Simulation summary

Crystal, Symmetry, Theory, Remark, Result
NiPt4InP, P4/mmm, DFT (r2SCAN), -, net magnetization 0.0 Bohr magnetons per atom
Sr2Be5P7, P-4m2, DFT (r2SCAN), -, average volume per atom 17 Å³ per atom
Rb2HgF4, Fd-3m, DFT (r2SCAN), without LO-TO splitting, highest-frequency Γ mode without LO–TO splitting 415 cm^-1
CaZn3, P6_3/mmc, DFT (r2SCAN), -, average volume per atom 20 Å³ per atom
Li3LuF6, R3, r²SCAN+rVV10, -, average volume per atom 10 Å³ per atom
trimagnesium diphosphide, R-3c, r²SCAN+rVV10, -, static dielectric constant κ 14
AcScO3, R-3c, hybrid DFT (HSE06), -, calculated VBM–CBM gap 5.7 eV
Nb2MoSi2, P4/mbm, DFT (r2SCAN), -, average volume per atom 15 Å³ per atom